Calculated properties

compound  functional  result
monoclinic ScAl₃N₄ (010) [wurtzite (11-20)]/hexagonal AlN (112̄0) junction  r²SCAN+rVV10 with HSE06 band edges  VBM of ScAl₃N₄ relative to AlN -0.00118 eV; CBM of ScAl₃N₄ relative to AlN -0.606 eV
Pnma YF3(010) on Fm-3m SrSe(100)  r²SCAN+rVV10  work of interfacial separation 0.519 J m-2; minimum interfacial distance 2.47 Å; interface dipole potential 0.106 eV